TiMo (Pm-3m), no spin; r²SCAN; formation energy: 0.0 eV atom⁻¹
Ba2LaTaO6 (C2/m); r²SCAN; formation energy: -3.4 eV atom⁻¹
La3In5O12 (Pm); r2SCANh; formation energy: -2.5 eV atom⁻¹
InAsO3 (Pnma); r2SCAN+rVV10; formation energy: -1.6 eV atom⁻¹